1. Li2Al2SSe3 [C2]: HSE calculated lowest direct bandgap 4.056 eV
2. Mg2Cd3S5 [R-3m]: SCAN0 calculated lowest direct bandgap 3.414 eV
3. AuKO$_2$ [Cmcm, no. 63], +1.5% (001) biaxial strain, out-of-plane dimension fixed: HSE calculated lowest direct bandgap 3.714 eV
4. Br$_4$Cl$_2$CsLiSn [C2, no. 5]: WC calculated lowest direct bandgap 1.974 eV
5. Cu2CdSiS4 [Pmn21], +1.5% uniaxial strain along [010]: HLE17 calculated lowest direct bandgap 2.014 eV; vs lab value: unstrained Cu2CdSiS4 (orthorhombic, Pmn21): band gap 2.45 eV
6. AuCs$_3$O [Pm-3m, no. 221]: B1WC (remark: doubtful) calculated lowest direct bandgap 0.945 eV
7. BaNNbO$_2$ [P4mm, no. 99]: HSE calculated lowest direct bandgap 3.023 eV
8. Sr2PI [P-3m1], on the lattice of Ba2PI: r²SCAN calculated lowest direct bandgap 1.980 eV
9. AuI [P-3m1, no. 164]: RS-DDH calculated lowest direct bandgap 1.409 eV
10. B$_2$PSb [I-42d, no. 122], lattice parameters set to B$_2$PAs values: GGA-PBEsol calculated lowest direct bandgap 0.819 eV
11. Ga$_6$InP$_7$ [R3m, no. 160], under 4 GPa pressure: HSE calculated lowest direct bandgap 2.116 eV
12. Ag2Ga2TeSe3 [C2], on the lattice of Ag2Al2TeSe3: rSCAN calculated lowest direct bandgap 0.779 eV
13. Na6OTe2 [Fm-3m]: evGW0@PBEsol calculated lowest direct bandgap 1.830 eV
14. Au$_2$SSe$_3$SnZn [Cm, no. 8]: evGW0@r2SCAN calculated lowest direct bandgap 0.513 eV
15. AgS$_2$Sc [P3m1, no. 156]: HISS+SOC calculated lowest direct bandgap 3.604 eV, harmonic mean of the directional hole effective masses 0.484 m0
16. S$_7$Sn$_4$Te [R3m, no. 160]: BLYP calculated lowest direct bandgap 0.432 eV
17. Br$_2$CdFTl [P2$_1$/m, no. 11], +1% (001) biaxial strain: r²SCAN calculated lowest direct bandgap 3.712 eV
18. InGaS2 [Pmn21]: WC calculated lowest direct bandgap 1.875 eV
19. Pb$_5$S$_2$Se$_3$ [I4/mmm, no. 139], +1.5% (001) biaxial strain: DSH+SOC calculated lowest direct bandgap 0.264 eV
20. S$_2$Ti [Pca2$_1$, no. 29]: HISS+SOC calculated lowest direct bandgap 1.569 eV
21. Mg3BeN2O [P4/mmm]: HSE calculated lowest direct bandgap 2.568 eV
22. SeSr [R3m, no. 160], lattice parameters set to SrS values: PBE0 calculated lowest direct bandgap 4.348 eV; vs lab value: unstrained SeSr (phase not stated): smallest direct gap 4.47 eV (2 K, at X)
23. C$_2$H$_2$O$_4$ [P2$_1$/c, no. 14], under 3 GPa pressure: TASK calculated lowest direct bandgap 4.151 eV
24. AlGa$_2$P$_3$ [I-4m2, no. 119], +1% (001) biaxial strain: GGA-PBEsol calculated lowest direct bandgap 1.527 eV